Calculations on the reaction O-H* + Sn(hmds)2 → O-Sn(hmds)* + SiMe3(NHSiMe3) (first ligand exchange; hmds = bis(trimethylsilyl)amido) on hydroxylated rutile SnO2(110), with 4.7 terminal OH and 4.7 bridging OH per nm² (1.29 nm² cell) with r²SCAN+rVV10 (remark: other bonds change too; sensitive to the slab's thickness) yield a Sn-O bond length of the newly formed bond in the product of 2.03 Å.
Calculations on the band of the O-H stretch of hydrogen-bonded OH bonded to two Al (the lower in wavenumber of 2 such; one mode per cell) at the reacting site before the step O-H* + O-HfCl3* → (O)2HfCl2* + HCl (earlier: HfCl4 binds at O-H and loses Cl as HCl) on hydroxylated α-Al2O3(0001) surface with 15.3 bridging OH groups per nm² (1.4 nm² cell) with r²SCAN+rVV10 (remark: such values missed their lab check in r2SCAN+rVV10) yield a harmonic vibrational wavenumber ν̃ of 3608 1/cm and a harmonic vibrational frequency upon H-to-D isotopic substitution of 2627 1/cm.
With r²SCAN+rVV10, we obtain for the reaction Ca-O + NH3 → Ca-NH2 + H-O of one molecule with one Ca-O bond in CaMgSi2O6 (amorphous) (at one 2.36 Å bond picked as typical, with the attacked Ca bonded to 6 O, and the leaving O to 1 Si, 1 Mg and 1 Ca at angles of 104° and 129° to the bond) (remark: a learned potential made the glass; other bonds change too) a zero-point contribution to the precursor-state energy (referenced to the gas-phase molecule and pristine glass) of 0.15 eV.
With rev-vdW-DF2, we obtain for the W-precovered (18.5 atoms/nm²) Si termination of tetragonal WSi2(112) with one Cl adatom added (1.24 nm² cell) (remark: the layer is metastable) a d_min(Cl–W), adsorbate Cl to surface W of 2.47 Å.
With DFT-r2SCAN, we obtain for vacancy-assisted bismuth migration in Pd2Si (dipalladium silicide) [P-62m] (on Pd's site, paired with a vacancy of Pd) a Bader charge of Bi in the lowest-energy configuration of 0.49 e, a local magnetic moment on Bi in the most stable configuration of 0 μB, a relaxation volume Ω_rel of the lowest-energy state of 13.4 Å³, a d_min(Bi-Pd) in the lowest-energy configuration of 2.70 Å and a d_min(Bi-Si) in the lowest-energy configuration of 2.94 Å.
With r²SCAN+rVV10, we obtain for the reaction OH* + NH3 → NH2* + H2O (surface group's replacement) on hydroxylated TiO2 (anatase) (001), 4.7 terminal OH/nm^2 (1.28 nm² cell) a Ti-N bond length of the newly formed bond in the product of 1.86 Å.
Calculations on a ruthenium dopant on a lanthanum site in rhombohedral lanthanum aluminium oxide (in the growth that favours it most, with chemical potentials relative to the elements of 0 eV for Ru and -7.09 eV for La) with r²SCAN with HSE06 band edges (remark: not checked against measurements) yield a formation energy (charge -3, Fermi level at VBM) of 14.66 eV and a formation energy for EF in the middle of the band gap of 3.03 eV.
With optB88-vdW//rev-vdW-DF2, we obtain for SiI2 adsorbed at 13.4 Si nm⁻² precoverage on the Ni-terminated δ-Ni2Si(100) surface (axes b<a<c) (1.05 nm² cell) (remark: the same calculation in rev-vdW-DF2 missed its lab check on clean surfaces; the surface itself rearranges; a bond is so stretched that an adsorbate may be little more than its pieces; the clean surface was searched harder than the layer) a shift in adsorption energy vs. the clean surface (positive if weaker) of 1.22 eV.
With DFT-r2SCAN, we obtain for a strontium–vacancy defect pair (Sr_Hf–V_O) in baddeleyite-type hafnium(IV) oxide (in its lowest form at each charge) (remark: not checked against measurements) a P_min (q = 0), lowest principal value of the elastic dipole tensor Pij (P > 0 for expansion) of 7.8 eV, an intermediate eigenvalue of the elastic dipole tensor in charge state 0 (positive for lattice expansion) of 10.6 eV and a maximum eigenvalue of the elastic dipole tensor Pij for q = 0 (positive = expansive) of 16.4 eV.
Calculations on a surface Cu atom (bonded to 11 Cu, and to Si of the adsorbate; 1.1 Å below the adsorbate-free surface's top heavy atom) beside the adsorbed product of the step SiH4 → SiH3* + H* on bare (110)-oriented copper surface (coverage 0.93 per nm²) with r²SCAN on r²SCAN+rVV10 geometries (remark: the product may have lower forms) yield a ground-state Bader charge of Cu of 0.00 e and a Bader charge on core-ionised Cu, counting the hole's positive charge of 0.53 e.
With r²SCAN ΔSCF, we obtain for a Si atom (bonded to 3 O at 1.62 to 1.68 Å and 1 Si at 2.46 Å; 1.4 Å from the defect's centre; 3.5 Å into the amorphous SiO2 from the electrode's outer plane) at an O vacancy (3.9 Å into the amorphous SiO2 from the electrode's outer plane) in a stack of TiN(001)/a-SiO2/TiN(001) stack with 1.7 extra O atoms per nm² (remark: atoms' shifts narrowly missed their lab check; one small model of the interface; the shift's zero is unsure by a few tenths of an eV; the frozen core made Si's shifts 12% too large in test molecules) a Si 2p XPS chemical shift from the mean binding energy 3–5.5 Å from the metal electrode in defect-free amorphous SiO2 of -1.22 eV.
With RPBE//rev-vdW-DF2, we obtain for the reaction Ni(CH2CHCH2)(Cp)* → Ni(CH2CHCH)(Cp)* + H* on Si-terminated NiSi2(111) precovered with 5.2 CH3 per nm² (1.15 nm² cell) (remark: it binds differently on the clean surface) a change in transition-state energy from the clean surface, with both energies relative to the gas of 1.51 eV.
Calculations on the band of the Ge-B stretch of BH2 bonded to two Ge (the higher in wavenumber of 2 such; one mode per cell) at the reacting site after the step BH3(g) → BH2* + H* (at the two atoms of one dimer (bare Ge and bare Ge)) on clean Si(001)-2×1 (2.4 nm² cell) with DFT-PBEsol (remark: not checked against measurements; the product may have lower forms; rough, from few k-points) yield an integrated IR absorption intensity per cell, summed over both in-plane polarisations of 30 km/mol.
Calculations on a rhodium dopant on a gallium site in β-gallium sesquioxide (on the Ga site with 6 O neighbours at a mean 2.00 Å, net spin 2 μB at charge +2 and 1 μB at charge +1) with HISS + one-dimensional multiphonon theory with HSE06 coupling (remark: the host also self-traps holes; the repulsion is overstated; such values missed their lab check badly, and real capture can be far faster) yield a direct non-radiative multiphonon capture cross-section for holes at 300 K, defect initially in charge state +1 of 1.6e-21 cm².
With optB86b-vdW, we obtain for a bilayer of ZrSSe (Se-Zr-S from the bottom) on ZrSSe (S-Zr-Se from the bottom) in AbC AcB stacking (sites lettered from the bottom, anions in capitals) (remark: not checked against measurements) a VBM relative to the vacuum level above of -5.853 eV and an E_CBM − E_vac (top side) of -5.304 eV.
With LAK on r²SCAN geometries, we obtain for the F-43m ZnSe host with bromine incorporated at 3.12% of the selenium lattice positions (6.9×10²⁰ cm⁻³) (periodic array of neutral dopants, at the undoped r2SCAN lattice, no spin-orbit coupling) (remark: the same calculation in HSE06 missed its lab check) a rigid-band blue shift of the absorption edge of the undoped host at the same electron density of 1.198 eV, an optical effective mass for the same electron doping modeled by a rigid Fermi-level shift in the undoped host of 0.399 m₀ and a bare plasma frequency ωp of the pristine host under rigid-band n-type doping to the same carrier density of 1.54 eV.